CrMn3Ni2 (space group Amm2), ε_biax = +2.4% in the (001) plane by DFT (LDA) → reflectance (589 nm) 72.79 %, refractive index at 589 nm 3.702, extinction coefficient k at 589 nm 5.684, refractive index at 193 nm 1.023, extinction coefficient k at 193 nm 2.122
SnPbSeTe (space group Pmmm), at 2 GPa by DFT-PBEsol → reflectance (589 nm) 69.64 %, refractive index at 589 nm 4.921, extinction coefficient k at 589 nm 5.457, refractive index at 193 nm 1.348, extinction coefficient k at 193 nm 1.832
MgSnO3 (space group P4/mbm) by HSE06+BSE → reflectance (589 nm) 12.20 %, refractive index at 589 nm 2.073
CdOsBr6 (space group R-3) by DFT-r2SCAN → reflectance (589 nm) 17.51 %, refractive index at 589 nm 2.349, extinction coefficient k at 589 nm 0.418, refractive index at 193 nm 1.652, extinction coefficient k at 193 nm 0.887